Simulation summary

PtH4 [I41md], -2% biaxial strain in the (001) plane
functional: PET-OMAD-S (machine-learned potential)
cell volume per atom: 7.8 Å3/atom

CdInTeSe [No. 123]
functional: PBE+D4
cell volume per atom: 26.3 Å3/atom

perovskite rubidium manganese trifluoride [No. 221]
functional: PBE+U
cell volume per atom: 16.1 Å3/atom

CuAu-ordered InGaSb2 [No. 115], (001) in-plane biaxial strain of +0.5%
functional: CHGNet 0.3.0 (machine-learned potential)
cell volume per atom: 33.3 Å3/atom